DFT (r2SCAN) gives MgPd$_3$Zn$_2$ (P4/mmm) a rigidity modulus of 56.3 GPa, a Young's modulus (Y) of 148 GPa, a ν of 0.32, a crystal density of 9.05 g/cc, a bulk modulus B of 136 GPa and an A$_U$ of 0.86.
DFT (r2SCAN) predicts that ZnH$_2$Se$_2$O$_8$ (P2$_1$/c) has a number of 2p electrons per oxygen atom in filled states of 4.9 and a centre of gravity of the occupied O 2p states with respect to the top of the valence band of -2.50 eV.
DFT (r2SCAN) predicts that MnPu2N2Te2 (C2/m) has a Mn-site μ$_{spin}$ magnitude (incl. SOC) of 3.53 μB, a Pu-site μ$_{spin}$ magnitude (incl. SOC) of 3.73 μB, a N-site μ$_{spin}$ magnitude (incl. SOC) of 0.17 μB and a total m$_s$ (with SOC) of 12.70 μB per formula unit.
r2SCAN+U gives NiGeF$_4$ (Pmn2$_1$) an average volume per atom of 15.2 Å3/atom.
r2SCAN+U gives ZnFe$_3$O(PO$_4$)$_3$ (P2$_1$/m) an electron effective mass m$_n$* (density of states) of 12 m_e, a N$_C$ (300 K) of 1e+21 per cm³, an energy difference from the first conduction band to the next with the same spin of 0.00 eV, a separation between the spin-up and spin-down conduction band minima of 0.42 eV, a m$_h$* of 4.5 m_e and a hole density-of-states effective mass of 4.8 m_e.
r2SCAN+rVV10 predicts that La$_4$InTe$_3$ (I4/mmm) has an average volume per atom of 34.2 Å3/atom.
DFT (r2SCAN) gives HfZrP (Pnma) an electric field gradient (EFG) V$_{zz}$ at hafnium nuclei of 1.55 ×10²¹ V/m², an EFG asymmetry parameter η at the Hf site of 0.47, a magnitude of e²qQ/h at the Hf site of 126 MHz, a highest-frequency Hf NQR line of 26.4 MHz, an electric field gradient (EFG) V$_{zz}$ at zirconium nuclei of 1.46 ×10²¹ V/m² and an EFG asymmetry parameter η at the Zr site of 0.85.
DFT (r2SCAN) predicts that LaMg$_2$PtGe (I4mm) has a number of 5d electrons per lanthanum atom in filled states of 2.1, an occupied La 5d band centre relative to E$_F$ of -2.34 eV, a number of 4f electrons per lanthanum atom in filled states of 0.2, an occupied La 4f band centre relative to E$_F$ of -1.63 eV, a number of 5d electrons per platinum atom in filled states of 9.3 and an occupied Pt 5d band centre relative to E$_F$ of -3.24 eV.